Simulation summary

1. clean W(110) surface, tetrakis(dimethylamido)hafnium adsorbed on a full inhibitor layer of hexamethyldisilazane (bound by SiMe3(NHSiMe3) → Si2C6H18N* + ½ H2; 2.0 per nm²), slab cell with a surface area of 1.48 nm²: optB88-vdW//r2SCAN+rVV10 (remark: not checked against measurements) non-dissociative adsorption energy (negative if bound) -0.79 eV
2. amorphous HfO2 surface bearing 6.7 OH groups per nm², PCl3 adsorbed, slab cell with a surface area of 1.19 nm²: ωB97M-V//r2SCAN+rVV10 (remark: not checked against measurements; one patch of a glass that a learned potential made) non-dissociative adsorption energy (negative if bound) -0.87 eV
3. (0001) face of 4H-SiC with a single OH on every outermost silicon, (dimethylamino)trimethylsilane adsorbed, slab cell with a surface area of 0.98 nm²: rev-vdW-DF2//r2SCAN+rVV10 (remark: not checked against measurements; on the hexagonally stacked one of this polytype's two terraces) non-dissociative adsorption energy (negative if bound) -0.55 eV
4. methylated amorphous SiO2 (a model of SiOCH), with 2.8 Si-CH3 and 1.4 OH per nm², HfCl4 adsorbed on a full inhibitor layer of acetic acid (bound by AcOH + OH* → C2H3O2* + H2O; 0.7 per nm²), 1.45 nm² cell: ωB97M-V//r2SCAN+rVV10 (remark: not checked against measurements; one patch of a glass that a learned potential made; the slab may have a lower form) non-dissociative adsorption energy (negative if bound) -1.06 eV
5. H-terminated Si0.5Ge0.5(100)-(2×1) (one H per dimer atom), Si2H6 adsorbed, slab cell with a surface area of 1.22 nm²: HSE06-D3(BJ)//r2SCAN+rVV10 (remark: not checked against measurements; one random arrangement of the alloy) non-dissociative adsorption energy (negative if bound) -0.55 eV
6. adsorbate-free (010) face of NiSi (Miller indices referred to the Pnma cell with b shortest), butanethiol adsorbed, slab cell with a surface area of 1.13 nm²: optB88-vdW//r2SCAN+rVV10 (remark: not checked against measurements; the slab has a lower form) non-dissociative adsorption energy (negative if bound) -1.20 eV
7. non-crystalline Si3N4 with 4.3 surface NH2 and 4.3 surface NH per square nanometer, MoO2Cl2 adsorbed on a full inhibitor layer of 1,2,4-triazole (bound by triazole + NH2* → C2H2N3* + NH3; 3.4 per nm²), less one molecule per cell,, slab cell with a surface area of 1.16 nm²: r2SCAN+rVV10 (remark: not checked against measurements; one patch of a glass that a learned potential made; the slab has a lower form) non-dissociative adsorption energy (negative if bound) -1.45 eV
8. amorphous Al2O3 surface bearing 7.2 OH groups per nm², MoOCl4 adsorbed, slab cell with a surface area of 1.11 nm²: r2SCAN+rVV10 (remark: not checked against measurements; includes a surface proton's move; one patch of a glass that a learned potential made; the slab has a lower form) non-dissociative adsorption energy (negative if bound) -1.62 eV